LaYTe$_{4}$ (P4mm, no. 99), no spin | r2SCAN+rVV10 | E$_{f}$: -1.5 eV atom⁻¹
CuSn$_{3}$As$_{5}$ (P1, no. 1) | r2SCAN+rVV10 | volume per atom: 26 Å3/atom
NbFe$_{2}$Rh$_{3}$ (P4/nmm, no. 129) | DFT (r2SCAN) | net magnetization: 0.0 μB/atom
In$_{2}$Ge$_{2}$Te (I4$_{1}$/amd, no. 141) | r2SCAN+rVV10 | mass per unit volume: 5.48 g/cm³ | decomposition energy (negative if stable): 74 meV per atom | atomisation energy per atom: 3.29 eV atom⁻¹ | electronic DOS g(E$_{F}$): 0.17 per eV per atom
FeCo$_{3}$Ni$_{2}$ (P$\bar{6}$2m, no. 189) | DFT (r2SCAN) | net magnetization: 1.6 μB/atom
diphosphorus pentasulfide (P$_{2}$S$_{5}$) (C2, no. 5) | r2SCAN+rVV10 | bulk modulus B: 18 GPa
Hf$_{2}$Si$_{3}$Bi$_{2}$ (P2$_{1}$/c, no. 14) | r2SCAN+rVV10 | mass per unit volume: 9.47 g/cm³ | decomposition energy (negative if stable): 90 meV per atom | atomisation energy per atom: 5.12 eV atom⁻¹ | electronic DOS g(E$_{F}$): 0.33 per eV per atom
Nb$_{3}$MnP$_{4}$ (Pmm2, no. 25) | r2SCAN+rVV10 (remark: the magnetic order is undecided) | net magnetization: 0.2 μB/atom